Simulation summary

Q: What does scalar-relativistic r²SCAN give for an isolated pair of neutral Rb and In atoms (lowest electronic state found, positive if the In end is positive)?
A: The dipole moment (2.2 Å apart) is -7.57 D, the dipole moment (2.4 Å apart) is -7.70 D, the dipole moment (2.6 Å apart) is -7.99 D, the dipole moment (2.8 Å apart) is -8.42 D and the dipole moment (3 Å apart) is -5.72 D.

Q: What does PBE0-D3(BJ) give for gaseous AsEtCl2?
A: The dipole moment is 2.70 D, the HOMO energy is -7.64 eV, the theoretical HOMO-LUMO gap is 6.22 eV, the zero-point energy is 179.6 kJ/mol, the standard entropy at 298 K is 365 J/(mol K) and the harmonic wavenumber of the strongest infrared band is 384 cm-1.

Task: estimate the scalar-relativistic r²SCAN result for an isolated neutral In–W atom pair (lowest electronic state found, positive if the W end is positive).
Answer: dipole moment (0.9 Å apart) 4.38 D, dipole moment (1 Å apart) 0.45 D, dipole moment (1.1 Å apart) 0.85 D, dipole moment (1.2 Å apart) 1.01 D, dipole moment (1.3 Å apart) 2.32 D and dipole moment (1.4 Å apart) 3.15 D

Q: What does ωB97X-D3(BJ) give for gaseous HfHCpCl2?
A: The dipole moment is 3.80 D.

Q: What does scalar-relativistic r²SCAN give for an isolated neutral Ni–Ge atom pair (lowest electronic state found, positive if the Ge end is positive)?
A: The dipole moment (2 Å apart) is -0.69 D.

Task: estimate the ωB97M-V without VV10//ωB97X-D3(BJ) result for gaseous SiH2(NCO) (name: dihydrido(isocyanato)silicon).
Answer: dipole moment 1.88 D

Q: What does ωB97M-V without VV10//ωB97X-D3(BJ) give for gaseous GeCl4 (name: germanium tetrachloride)?
A: The dipole moment is 0.01 D.

Q: What does scalar-relativistic r²SCAN give for an isolated neutral Al–Ni atom pair (lowest electronic state found, positive if the Ni end is positive)?
A: The dipole moment (1.8 Å apart) is 0.24 D and the dipole moment (2 Å apart) is 0.51 D.

Q: What does ωB97M-V without VV10//ωB97X-D3(BJ) give for gaseous WOCl4(NHMe2) (name: tetrachloro(dimethylamine)oxotungsten)?
A: The dipole moment is 4.64 D.

Task: estimate the scalar-relativistic r²SCAN result for an isolated neutral Ge–As atom pair (lowest electronic state found, positive if the As end is positive).
Answer: dipole moment (1.2 Å apart) 0.01 D, dipole moment (1.3 Å apart) -0.14 D, dipole moment (1.4 Å apart) -0.29 D, dipole moment (1.5 Å apart) -0.43 D, dipole moment (1.6 Å apart) -0.55 D and dipole moment (1.8 Å apart) -0.78 D

Q: What does PBE0-D3(BJ) give for gaseous SbH2(OiPr)?
A: The dipole moment is 0.95 D, the HOMO energy is -7.53 eV, the theoretical HOMO-LUMO gap is 6.51 eV, the zero-point energy is 292.5 kJ/mol, the standard entropy at 298 K is 370 J/(mol K) and the harmonic wavenumber of the strongest infrared band is 1908 cm-1.

Q: What does ωB97X-D3(BJ) give for gaseous Hf(OSiH2OSiH2OH)(CH3O)3?
A: The dipole moment is 1.81 D.

Q: What does scalar-relativistic r²SCAN give for an isolated neutral Mn–Sb atom pair (lowest electronic state found, positive if the Sb end is positive)?
A: The dipole moment (2.2 Å apart) is -3.30 D and the dipole moment (2.4 Å apart) is -3.63 D.

Task: estimate the scalar-relativistic r²SCAN result for an isolated neutral Lu–Hf atom pair (lowest electronic state found, positive if the Hf end is positive).
Answer: dipole moment (1.5 Å apart) -0.28 D, dipole moment (1.6 Å apart) -0.45 D, dipole moment (1.8 Å apart) -0.92 D, dipole moment (2 Å apart) -1.12 D, dipole moment (2.2 Å apart) 0.05 D and dipole moment (2.4 Å apart) -0.29 D

Task: estimate the ωB97M-V without VV10//ωB97X-D3(BJ) result for gaseous SiH2(PMe3) (name: dihydrido(trimethylphosphine)silicon).
Answer: dipole moment 5.28 D

Task: estimate the scalar-relativistic r²SCAN result for an isolated neutral V–Hg atom pair (lowest electronic state found, positive if the Hg end is positive).
Answer: dipole moment (2.2 Å apart) 0.11 D, dipole moment (2.4 Å apart) -0.68 D and dipole moment (2.6 Å apart) -0.72 D